{"compound": "Ga", "space_group": "Cmcm", "method": "r2SCAN + SOC", "remark": "not checked against measurements; the lattice has imaginary phonons at 295 K in one or more functionals", "ρλ along the a axis at constant λ [×10⁻¹⁶ Ω m²]": 8.39, "ρλ along the b axis at constant λ [×10⁻¹⁶ Ω m²]": 8.16, "ρ₀λ product along c (constant mean free path approximation) [×10⁻¹⁶ Ω m²]": 5.65, "product of bulk resistivity and electron mean free path, averaged over current directions, with constant mean free path [×10⁻¹⁶ Ω m²]": 7.16}
{"compound": "clean surface of InGaZnO₄ in the amorphous phase", "system": "surface O atom (bonded to Ga, and to B of the adsorbate; 0.5 Å above the adsorbate-free surface's top heavy atom) beside reacted BCl3 (split into BCl2 (on O and Zn) and Cl (on Ga)), θ = 0.86 nm⁻²", "method": "r2SCAN+rVV10", "remark": "one small patch, and a learned potential made the glass; other products may be lower", "O–Ga bond length [Å]": 1.83, "oxygen–boron bond distance to the adsorbate [Å]": 1.30}